Calculated properties

## the gas-phase dissociative ionization e⁻ + MoCpMe2 → MoMe2 + Cp⁺ + 2 e⁻
CCSD(T)//ωB97X-D3(BJ) results
remark: not checked against measurements; a ground state's spin is unsure
thermochemical threshold energy at 0 K: 11.86 eV

## amorphous InGaO_x (In/Ga = 1/5), Ga atom (bonded to 4 O; 2.94 Å from the defect) at interstitial H (charge -1; as a hydroxyl; nearest metals Ga at 2.2 Å, Ga at 2.3 Å, Ga at 2.3 Å, Ga at 2.6 Å and Ga at 2.7 Å)
r2SCAN results
remark: not checked against measurements; a learned potential made the glass; metals trap two of the electrons, and in HSE06 such forms are almost never as stable as charge +1; includes a lasting rearrangement of the glass; without the cell's charged background, about 0.2 eV higher per unit of positive charge; with the core hole its sign may differ
initial-state Ga 1s binding-energy shift (relative to its element's mean in the defect-free film): -0.07 eV
initial-state Ga 1s binding-energy shift (relative to the same atom without the defect): -0.13 eV